Q: What does r2SCAN+rVV10 give for the band of the bend of GeH bonded to three Si (4 modes per cell) at the reacting site before the step H* + H* → H2(g) (at neighbouring atoms of two dimers in one row (Ge-H and Ge-H)) on otherwise unpassivated Si(001)-2×1 surface (cell covering 2.4 square nanometres) (remark: not checked against measurements; this method's intensities are noisy on Si and Ge, and weak ones by twofold or more)?
A: The absolute IR intensity A per cell (E-field perpendicular to the surface) is 0.1 km/mol.